DFT results

the aqueous half-reaction [MnCl4(H2O)2]⁻ + e⁻ ⇌ [MnCl4]²⁻ + 2 H2O was studied in r2SCAN-D4/SMD//B3LYP-D4 with 12 explicit outer waters (remark: the method's mean absolute error on like measurements is 0.30 V), where its standard electrode potential relative to the standard hydrogen electrode (SHE) equals 0.84 V.
the aqueous half-reaction [CeF3(H2O)5]⁺ + e⁻ ⇌ [CeF3(H2O)3] + 2 H2O was studied in r2SCAN-D4/SMD//B3LYP-D4 with 12 explicit outer waters (remark: the method's mean absolute error on like measurements is 0.30 V; Ce's f orbital was held fixed, which can move it by several kJ/mol), where its standard electrode potential relative to the standard hydrogen electrode (SHE) equals 0.21 V.
the 2H⁺/2e⁻ reduction of [SbCl₂(OH)₄]⁻ to [SbCl₂(OH)₂]⁻ and 2 H₂O in water was studied in ωB97M-V/SMD//B3LYP-D4 with no outer waters (remark: this method missed its lab check; the method's mean absolute error on like measurements is 0.49 V), where its standard electrode potential relative to the standard hydrogen electrode (SHE) equals 0.76 V.
Within ωB97M-V/SMD//B3LYP-D4 with no outer waters, the aqueous half-reaction [CrO2Cl2(H2O)2] + 3 H⁺ + 3 e⁻ ⇌ [CrCl2(OH)(H2O)3] (remark: this method missed its lab check; the method's mean absolute error on like measurements is 0.49 V) is found to have a standard electrode potential relative to the standard hydrogen electrode (SHE) of 1.79 V.
the aqueous half-reaction [Ce(H2O)9]⁴⁺ + e⁻ ⇌ [Ce(H2O)8]³⁺ + H2O was studied in ωB97M-V/SMD//B3LYP-D4 with 12 explicit outer waters (remark: the method's mean absolute error on like measurements is 0.19 V), where its standard electrode potential relative to the standard hydrogen electrode (SHE) equals 2.06 V.
the aqueous half-reaction [RuF2(OH)2(H2O)2] + H⁺ + e⁻ ⇌ [RuF2(OH)(H2O)3] was studied in PBE0-D3(BJ)/SMD//B3LYP-D4 with no outer waters (remark: the same calculation in ωB97M-V/SMD missed its lab check; the method's mean absolute error on like measurements is 0.38 V), where its standard electrode potential relative to the standard hydrogen electrode (SHE) equals 0.51 V.
the aqueous half-reaction [Mn(OH)4(H2O)2]⁻ + H⁺ + e⁻ ⇌ [Mn(OH)3(H2O)2]⁻ + H2O was studied in r2SCAN-D4/SMD//B3LYP-D4 with 12 explicit outer waters (remark: the method's mean absolute error on like measurements is 0.30 V), where its standard electrode potential relative to the standard hydrogen electrode (SHE) equals -0.06 V.
the aqueous half-reaction [Fe(NH3)4(H2O)2]³⁺ + e⁻ ⇌ [Fe(NH3)4(H2O)2]²⁺ was studied in LC-ωPBE-D3(BJ)/SMD//B3LYP-D4 with no outer waters and a literature proton hydration energy (remark: the same calculation in ωB97M-V/SMD missed its lab check; the method's mean absolute error on like measurements is 0.44 V; a species may have a lower form), where its standard electrode potential relative to the standard hydrogen electrode (SHE) equals 1.35 V.
Within ωB97M-V/C-PCM//B3LYP-D4 with no outer waters and a literature proton hydration energy, the aqueous half-reaction [Fe(C2H3N3)(H2O)5]³⁺ + e⁻ ⇌ [Fe(C2H3N3)(H2O)5]²⁺ (ligand, in any protonation state: 1,2,4-triazole) (remark: the same calculation in ωB97M-V/SMD missed its lab check) is found to have a standard electrode potential relative to the standard hydrogen electrode (SHE) of 2.38 V.
the aqueous half-reaction [Cu(C2H4NO2)2(H2O)] + e⁻ ⇌ [Cu(C2H4NO2)2]⁻ + H2O (ligand, in any protonation state: glycinate) was studied in ωB97M-V/C-PCM//B3LYP-D4 with no outer waters and a literature proton hydration energy (remark: the same calculation in ωB97M-V/SMD missed its lab check), where its standard electrode potential relative to the standard hydrogen electrode (SHE) equals -0.40 V.
the 2H⁺/2e⁻ reduction of [PtCl₃(OH)₂(H₂O)]⁻ to [PtCl₃(H₂O)]⁻ and 2 H₂O in water was studied in PBE0-D3(BJ)/SMD//B3LYP-D4 with no outer waters (remark: the same calculation in ωB97M-V/SMD missed its lab check; the method's mean absolute error on like measurements is 0.38 V; a species may have a lower form), where its standard electrode potential relative to the standard hydrogen electrode (SHE) equals 1.21 V.
Within LC-ωPBE-D3(BJ)/SMD//B3LYP-D4 with no outer waters and a literature proton hydration energy, the aqueous half-reaction [CrF3(H2O)3] + e⁻ ⇌ [CrF3(H2O)]⁻ + 2 H2O (remark: the same calculation in ωB97M-V/SMD missed its lab check; the method's mean absolute error on like measurements is 0.44 V; a structure keeps a stray imaginary mode) is found to have a standard electrode potential relative to the standard hydrogen electrode (SHE) of -0.62 V.